Formula; Case; Functional; Remark; Optical effective mass for the same electron doping modeled by a rigid Fermi-level shift in the undoped host [mₑ]; Unscreened plasma energy Ep for an equal density of conduction electrons in the frozen band structure of the undoped crystal [eV]
hexagonal SiC (4H, P6₃mc) containing 3.8×10²⁰ N atoms/cm³ in place of 0.781% of the C atoms; dopants: neutral and periodic, site: hexagonal, neighbors: 4 Si, lattice: undoped r2SCAN, site symmetry: 3m, SOC: off; LAK on r2SCAN geometries; "the same calculation in HSE06 missed its lab check; another form is close in energy, and other methods may prefer it"; 0.422; 1.11